MVS gives Na2BaSiSe4 (space group I-42m, No. 121) a hole eff. mass (directional harmonic avg.) of 1.093 mₑ.

DFT-PBEsol gives a free-standing 2D crystal of As4S3Te3 (+1.5% in-plane biaxial strain) (remark: doubtful) a hole eff. mass (directional harmonic avg.) of 0.293 mₑ.

DFT-r2SCAN gives Al3N2As (space group Cmc21) (+2.25% biaxial strain in the (001) plane) a hole eff. mass (directional harmonic avg.) of 1.002 mₑ, an E(ε) − E(0) of 13.02 meV per atom and an average in-plane normal stress (+ tensile, − compressive) of 6.740 GPa.

BLYP predicts that LaYO2Te (space group I4mm, No. 107) ((001) biaxial strain, ε = -1.6%) has a hole eff. mass (directional harmonic avg.) of 0.492 mₑ.

DFT-r2SCAN predicts that Lu3AlO6 (space group R3, No. 146) (under an applied pressure of 9 GPa) (remark: doubtful) has a hole eff. mass (directional harmonic avg.) of 1.375 mₑ.

DFT-PBEsol predicts that FrRb2TaTe4 (space group P-42m, No. 111) (P222-type order, 67% pairs of dissimilar atoms) has a hole eff. mass (directional harmonic avg.) of 0.900 mₑ and an energy relative to the I-42m ordering of 6.523 meV per atom.

rVV10 predicts that CBrN (space group Pmmn, No. 59) (under an applied pressure of 1.5 GPa) (remark: doubtful) has a hole eff. mass (directional harmonic avg.) of 1.372 mₑ.

TASK gives C17H22B10 (space group P-1) (at 2 GPa) a hole eff. mass (directional harmonic avg.) of 3.713 mₑ.